| Compound | Space group | Case | Functional | ¹⁴N Fermi contact hyperfine constant [MHz] | Dipolar hyperfine coupling T of ¹⁴N (A∥ = A_iso + 2T) [MHz] | CQ(¹⁴N) [MHz] | Integrated spin magnetization in the atom's Voronoi volume [electrons] |
|---|---|---|---|---|---|---|---|
| beta-Si3N4 | P63/m | O on N's site next to a vacancy of N, charge -1, spin 1/2, on the N site with 3 Si at a mean 1.73 Å and the N site with 3 Si at a mean 1.74 Å, about Cs symmetry, nucleus: N with 3 Si at 1.72 to 1.78 Å, 3.28 Å from the atom with the most spin, mean of 2 alike | DD-PBE0 on HSE06 geometries | 7.16 | 1.07 | -2.48 | 0.028 |